Simulation summary

When Ti on the Al site next to O on the N site (Ti_Al–O_N) in wurtzite AlN [P6_3mc, hexagonal] (charge 0, spin 1, about Cs symmetry, nucleus: Al with 4 N at 1.85 to 1.90 Å, 3.19 Å from the atom with the most spin) is calculated with DD-PBE0 on HSE06 geometries (remark: the isotropic part lacks core polarization), the ²⁷Al isotropic hyperfine coupling constant is 3.54 MHz and the axial part b of the aluminum-27 hyperfine interaction (A∥ = A_iso + 2b) is -0.41 MHz.
We ran r2SCAN on HSE06 geometries on Ga on Al's site next to N on O's site in alpha-Al2O3 [R-3c] (charge +2, spin 1/2, about C1 symmetry, nucleus: Al with 5 O at 1.84 to 1.98 Å and 1 N at 1.96 Å, 1.96 Å from the atom with the most spin) (remark: the isotropic part lacks core polarization) and found that its ²⁷Al isotropic hyperfine coupling constant is -20.7 MHz and its axial part b of the aluminum-27 hyperfine interaction (A∥ = A_iso + 2b) is 0.38 MHz.